cubic tripotassium bismuthide, at 1 gigapascals by DFT-LDA => mean electron mass 0.09 m_e
trigonal AlBNP in P3m1, trigonal, ε_[11$\bar{2}$0] = +1%, uniaxial by DFT-LDA => mean electron mass 0.42 m_e
tetragonal ordered Al$_{0.5}$Ga$_{0.5}$P in P$\bar{4}$m2, tetragonal by PBE+D3(BJ) => mean electron mass 0.47 m_e
tetragonal ordered Mg$_{0.5}$Hg$_{0.5}$S in P$\bar{4}$m2, tetragonal by DFT (PBEsol) => mean electron mass 0.15 m_e
cubic tripotassium antimonide in Fm$\bar{3}$m, cubic by r²SCAN+D3(BJ) => mean electron mass 0.16 m_e
trigonal ordered In$_{0.5}$Al$_{0.5}$P in P3m1, trigonal, biaxial ε$_∥$ = +0.8%, (0001) plane by DFT (PBEsol) => mean electron mass 0.36 m_e
tetragonal TiSi$_2$C$_3$ in I$\bar{4}$m2, tetragonal by DFT (PBEsol) (remark: doubtful) => mean electron mass 0.30 m_e
γ-CuI in F-43m by DFT (PBE) => mean electron mass 0.15 m_e; vs expt.: electron mass = 0.3 m_e (from emission band temperature shift, exciton-electron collision emission)
rhombohedral GaBP$_2$ in R3m, rhombohedral by DFT-LDA (remark: doubtful: the gap is so narrow that the bands may be inverted) => mean electron mass 0.31 m_e
cassiterite (stannic oxide), at 6 gigapascals by vdW-DF-cx => mean electron mass 0.15 m_e; vs expt.: SnO2 (P42/mnm) at ambient pressure: electron mass = 0.3 m_e (density-of-states)
trigonal Ga$_2$AlN$_3$ in P3m1, trigonal, biaxial ε$_∥$ = +2%, (0001) plane by r2SCAN meta-GGA => mean electron mass 0.20 m_e
GeSiO4 in I-4 by RPBE => mean electron mass 0.56 m_e
rhombohedral gallium sesquisulfide in R$\bar{3}$c, rhombohedral by PBE+D3 => mean electron mass 0.08 m_e
cubic BaPb$_3$F$_8$ in Pm$\bar{3}$m, cubic by DFT (PBEsol) => mean electron mass 1.01 m_e
NaCl-type barium sulphide by revPBE => mean electron mass 0.46 m_e
zinc(II) selenide by DFT (PBEsol) => mean electron mass 0.09 m_e; vs expt.: electron mass = 0.14 m_e (zincblende, 300 K)